Simulation summary

Hf3Zr3Ti2O16 (C2), +1% (010) biaxial strain
functional: DFT-PBE
E_strain: 2.001 meV/atom
mean in-plane normal stress in the tension-positive convention: 2.987 GPa

CaZnO2 (P3m1), -3% biaxial strain in the (11-20) plane
functional: MACE-MPA-0 (machine-learned potential)
E_strain: 6.808 meV/atom
mean in-plane normal stress in the tension-positive convention: -2.132 GPa

hcp silver (P6_3/mmc), -0.75% (11-20) biaxial strain
functional: EAM (force field)
E_strain: 0.907 meV/atom
mean in-plane normal stress in the tension-positive convention: -1.109 GPa

YScTaNbO8 (P2), -3.6% uniaxial deformation along [001]
functional: PET-OMat-S (machine-learned potential)
E_strain: 10.17 meV/atom
σ (uniaxial, tension positive): -7.030 GPa

GeSi2 (C2/m), +3.6% strain along [100], no Poisson relaxation
functional: GFN1-xTB (tight binding)
E_strain: 12.50 meV/atom
σ (uniaxial, tension positive): 4.666 GPa

TiHf (Pmm2), +2% strain along [100], no Poisson relaxation
functional: PET-OMat-S (machine-learned potential)
E_strain: 4.058 meV/atom
σ (uniaxial, tension positive): 3.308 GPa

Mg2PBr (R3m), -3% (11-20) biaxial strain
functional: DFT-PBEsol
E_strain: 7.006 meV/atom
mean in-plane normal stress in the tension-positive convention: -1.328 GPa

Bi2Se3 (Pnma), -0.8% biaxial strain in the (010) plane
functional: MACE-MPA-0+D3(BJ) (machine-learned potential)
E_strain: 0.660 meV/atom
mean in-plane normal stress in the tension-positive convention: -0.479 GPa

NiAl7 (C2/m), -2.25% (001) biaxial strain
functional: EAM (force field)
E_strain: 7.110 meV/atom
mean in-plane normal stress in the tension-positive convention: -3.546 GPa

Sc6AlInN8 (P2/m), +0.5% uniaxial deformation along [010]
functional: DFT-PBE
E_strain: 0.276 meV/atom
σ (uniaxial, tension positive): 1.722 GPa

GeSc2Se2Te2 (I-4m2), -2.4% biaxial strain in the (001) plane
functional: DFT (LDA)
E_strain: 16.06 meV/atom
mean in-plane normal stress in the tension-positive convention: -4.654 GPa

Ge3As4 (I-43d), +0.8% biaxial strain in the (001) plane
functional: DFT-PBEsol
E_strain: -0.032 meV/atom
mean in-plane normal stress in the tension-positive convention: -0.066 GPa

Co15Al4 (P4/mmm), -2% (001) biaxial strain
functional: MEAM (force field)
E_strain: 8.983 meV/atom
mean in-plane normal stress in the tension-positive convention: -6.143 GPa

LiBiO2 (P4mm), +4.5% biaxial strain in the (100) plane, other dimensions held
functional: vdW-DF2
E_strain: 11.39 meV/atom
mean in-plane normal stress in the tension-positive convention: 2.389 GPa

Sn2Ge5Si (R3m), -2% biaxial strain in the (0001) plane
functional: GFN1-xTB (tight binding)
E_strain: 5.955 meV/atom
mean in-plane normal stress in the tension-positive convention: -1.739 GPa

tungsten dichloride dioxide (WO2Cl2) (Pmc2_1), -1% uniaxial deformation along [100]
functional: rev-vdW-DF2
E_strain: 0.395 meV/atom
σ (uniaxial, tension positive): -0.282 GPa

HfZrSn2Se8, two-dimensional crystal, +2.4% uniaxial strain along the shortest lattice vector
functional: DFT-PBEsol
E_strain: 4.195 meV/atom
uniaxial stress (tension positive): 1.196 N/m

Ge3Si (R-3m), +3% (0001) biaxial strain
functional: SevenNet-0 (machine-learned potential)
E_strain: 10.60 meV/atom
mean in-plane normal stress in the tension-positive convention: 2.428 GPa

beta-Mn2V2O7 (C2/m), +2% biaxial strain in the (100) plane
functional: PET-OMat-S (machine-learned potential)
E_strain: 3.467 meV/atom
mean in-plane normal stress in the tension-positive convention: 2.157 GPa

TiSiO4 (I41md), +1.5% biaxial strain in the (100) plane, other dimensions held
functional: rigid-ion Morse (force field)
E_strain: 8.417 meV/atom
mean in-plane normal stress in the tension-positive convention: 9.186 GPa

α-Sn (Fd-3m), -0.8% uniaxial strain along [001]
functional: GFN1-xTB (tight binding)
E_strain: 0.248 meV/atom
σ (uniaxial, tension positive): -0.271 GPa

Ta3WMo3 (R3m), -2.25% biaxial strain in the (0001) plane, other dimensions held
functional: EAM (force field)
E_strain: 29.83 meV/atom
mean in-plane normal stress in the tension-positive convention: -13.46 GPa

ScNaF4 (R-3m), +1.6% uniaxial deformation along [0001]
functional: PET-MAD-S 1.6 (machine-learned potential)
E_strain: 0.747 meV/atom
σ (uniaxial, tension positive): 1.225 GPa

tungsten disulfide (WS2), two-dimensional crystal, uniaxial strain εyy = -0.75%, y in-plane and ⊥ shortest lattice vector
functional: GFN1-xTB (tight binding)
E_strain: 0.666 meV/atom
uniaxial stress (tension positive): -1.002 N/m